Simulation summary

compound  case  functional  remark  result
gaseous SiCpH3  name: (cyclopentadienyl)silane  G0W0@ωB97X-D3(BJ)//ωB97X-D3(BJ)  not checked against measurements  binding energy of occupied level 14, counted from the highest, with levels of like energy grouped 22.5 eV; binding energy of occupied level 15, counted from the highest, with levels of like energy grouped 22.6 eV; binding energy of occupied level 16, counted from the highest, with levels of like energy grouped 26.7 eV
gaseous InBr3(OMe2)  name: tribromo(dimethyl ether)indium  G0W0@ωB97X-D3(BJ)//ωB97X-D3(BJ)  not checked against measurements  binding energy of occupied level 14, counted from the highest, with levels of like energy grouped 22.7 eV; binding energy of occupied level 15, counted from the highest, with levels of like energy grouped 23.2 eV; binding energy of occupied level 16, counted from the highest, with levels of like energy grouped 23.7 eV; binding energy of occupied level 17, counted from the highest, with levels of like energy grouped 24.8 eV; binding energy of occupied level 18, counted from the highest, with levels of like energy grouped 25.4 eV; binding energy of occupied level 19, counted from the highest, with levels of like energy grouped 25.5 eV
gaseous AlCl2(dmp)  name: dichloro(3-dimethylaminopropyl)aluminium  G0W0@ωB97X-D3(BJ)//ωB97X-D3(BJ)  not checked against measurements  binding energy of occupied level 14, counted from the highest, with levels of like energy grouped 15.8 eV; binding energy of occupied level 15, counted from the highest, with levels of like energy grouped 16.6 eV; binding energy of occupied level 16, counted from the highest, with levels of like energy grouped 17.4 eV; binding energy of occupied level 17, counted from the highest, with levels of like energy grouped 17.8 eV; binding energy of occupied level 18, counted from the highest, with levels of like energy grouped 19.4 eV; binding energy of occupied level 19, counted from the highest, with levels of like energy grouped 21.2 eV
gaseous BH2(OtBu)  name: (tert-butoxy)borane  G0W0@ωB97X-D3(BJ)//ωB97X-D3(BJ)  not checked against measurements  binding energy of occupied level 14, counted from the highest, with levels of like energy grouped 22.8 eV; binding energy of occupied level 15, counted from the highest, with levels of like energy grouped 25.5 eV; binding energy of occupied level 16, counted from the highest, with levels of like energy grouped 31.6 eV